First-principles data

GFN1-xTB (tight binding) gives Ge2Si3C3 [P3m1, No. 156] a lowest Γ-point phonon frequency excluding acoustic modes (imaginary reported as negative) of 58.53 cm⁻¹.

optB88-vdW predicts that Sr2SeI2 [P-3m1] (on the lattice of Sr2TeI2) has a lowest Γ-point phonon frequency excluding acoustic modes (imaginary reported as negative) of 42.89 cm⁻¹.